wurtzite-derived BeSiN<sub>2</sub>, -0.5% biaxial strain in the (010) plane / TASK / CBM effective mass 0.45 m_0
C<sub>8</sub>H<sub>4</sub>N<sub>2</sub>Se<sub>2</sub> [P2<sub>1</sub>/c, no. 14] / optPBE-vdW (remark: doubtful) / CBM effective mass 4.42 m_0
AgSbSeS [R3m, no. 160] / HSE / CBM effective mass 0.21 m_0
SrHSeBr [P6<sub>3</sub>mc, no. 186] / r²SCAN / CBM effective mass 0.47 m_0
C<sub>10</sub>H<sub>6</sub>Cl<sub>2</sub>N<sub>2</sub>S<sub>2</sub> [P-1, no. 2], at 3 GPa / optB88-vdW / CBM effective mass 0.77 m_0
MgB<sub>4</sub> [Pnma, no. 62], +3.6% biaxial strain in the (001) plane, other dimensions held / r²SCAN (remark: doubtful: the gap is so narrow that the bands may be inverted) / CBM effective mass 0.43 m_0
BAl6P2As5 [Imm2] / GGA-PBEsol / CBM effective mass 0.35 m_0
WS2 [P-6m2], +0.75% biaxial strain in the (0001) plane / rev-vdW-DF2 / CBM effective mass 0.58 m_0
CaIn2Se4 [P-42m] / mTASK / CBM effective mass 0.31 m_0
ZnSr<sub>2</sub>AsPO<sub>8</sub> [R3m, no. 160] / mBJ / CBM effective mass 0.51 m_0
Sc<sub>2</sub>S<sub>3</sub> [Fddd, no. 70], +1.2% biaxial strain in the (001) plane / HSE (remark: doubtful) / CBM effective mass 0.47 m_0
LaLi<sub>2</sub>RbCl<sub>6</sub> [R-3, no. 148] / HSE / CBM effective mass 1.93 m_0
HgMg2S2Se [R3m] / vdW-DF-cx / CBM effective mass 0.13 m_0
TaSrNO<sub>2</sub> [Pmc2<sub>1</sub>, no. 26], -1% uniaxial strain along [010] / GGA-PBEsol / CBM effective mass 0.51 m_0
Pb<sub>3</sub>MgS<sub>4</sub> [C2/m, no. 12] / LDA / CBM effective mass 0.25 m_0
WSSe [P-6m2, no. 187], -0.5% biaxial strain in the (0001) plane / r2SCAN+D3(BJ) / CBM effective mass 0.42 m_0
BeZn4S5 [R3m] / r²SCAN / CBM effective mass 0.22 m_0
CuAlTe2 [P42/m] / r²SCAN / CBM effective mass 0.57 m_0
GeS<sub>2</sub> [I-42d, no. 122], +1% biaxial strain in the (100) plane / PBEsol+D3(BJ) / CBM effective mass 0.59 m_0
Zr<sub>2</sub>SiGeO<sub>8</sub> [I-4m2, no. 119] / SCAN+rVV10 (remark: doubtful) / CBM effective mass 1.64 m_0
C<sub>5</sub>H<sub>3</sub>BrN<sub>2</sub>Se<sub>2</sub> [P1, no. 1], at 4 GPa / HSE06+D3 / CBM effective mass 0.90 m_0
n = 2 Ruddlesden–Popper Hf<sub>2</sub>Ba<sub>3</sub>S<sub>7</sub>, +2.4% shear strain between [110] and [001] / MS1 / CBM effective mass 0.27 m_0
C<sub>17</sub>H<sub>10</sub>N<sub>5</sub>O<sub>8</sub>Se<sub>4</sub> [P-1, no. 2] / r2SCAN+D3(BJ) (remark: doubtful) / CBM effective mass 6.00 m_0
TaBiBa<sub>2</sub>O<sub>6</sub> [C2/m, no. 12], -1.5% biaxial strain in the (010) plane / HLE16 (remark: doubtful) / CBM effective mass 0.62 m_0